With r2SCAN+rVV10 on rescaled rev-vdW-DF2 geometries, we obtain for substitutional Mg at the Ti site 3.1 Å below the Si/Ti-terminated TiSi(210) surface (lattice parameters b < c < a) (remark: the same calculation in rev-vdW-DF2 missed its lab check on pure metals) a substitutional energy of Mg at the Ti site (μ_Mg and μ_Ti from the pure solids) of 2.26 eV and an energy of the impurity at this site relative to the same kind of site 5.1 Å deep (negative means more stable here) of -0.20 eV.
Calculations on an O atom (bonded to 1 Ga and 2 Zn; to 1 Ga and 3 Zn without the defect; 2.35 Å from the defect) at an O vacancy holding two H (charge 0; as two H on metals; the missing O was bonded to 2 In and 2 Zn; nearest metals In at 2.0 Å, Zn at 2.0 Å, Zn at 2.2 Å, In at 2.7 Å and Ga at 3.3 Å) in amorphous InGaZnO4 (cooled at 3 K/ps) with HSE06 on r2SCAN geometries (remark: such values missed their lab check; a learned potential made the glass) yield a ¹⁷O quadrupole coupling constant (C_Q) of 5.41 MHz.
With r2SCAN meta-GGA, we obtain for an O atom (bonded to 1 In, 2 Ga and 1 Zn; 2.83 Å from the defect) at an O vacancy holding one H (charge -1; as H on metal; the missing O was bonded to 2 In, 1 Ga and 1 Zn; nearest metals Ga at 2.1 Å, In at 2.1 Å, Zn at 2.5 Å, In at 2.5 Å and In at 3.6 Å) in amorphous In-Ga-Zn-O (In:Ga:Zn = 3:2:1) (remark: such values missed their lab check; a learned potential made the glass; metals trap two of the electrons, and in HSE06 such forms are almost never as stable as charge +1; includes a lasting rearrangement of the glass) a ¹⁷O quadrupole coupling constant (C_Q) of 2.98 MHz and a quadrupolar asymmetry parameter η_Q of 0.54.
Calculations on an O atom (bonded to 4 In; 3.37 Å from the defect) at an O vacancy holding one H (charge +1; as H on metal; the missing O was bonded to 2 In and 2 Zn; nearest metals Zn at 1.9 Å, In at 2.1 Å, Zn at 2.6 Å, In at 3.0 Å and In at 3.6 Å) in amorphous In-Zn oxide (In:Zn = 1:1) with r2SCAN meta-GGA (remark: not checked against measurements; a learned potential made the glass; without the cell's charged background, about 0.2 eV higher per unit of positive charge; with the core hole its sign may differ) yield an initial-state chemical shift of the O 1s binding energy from its mean in the defect-free film of 0.02 eV and an initial-state O 1s core-level binding energy shift relative to the same atom in the defect-free structure of -0.07 eV.